1. InSc6N7 (space group #71): AM05 effective mass of electrons 0.25 m_e
2. GeZrO4 (space group #14): DFT-PBE effective mass of electrons 0.50 m_e
3. GaAlInN3 (space group #8): r2SCAN+D3(BJ) effective mass of electrons 0.18 m_e
4. Ga6P5As (space group #8): DFT-PBEsol (remark: doubtful) effective mass of electrons 0.31 m_e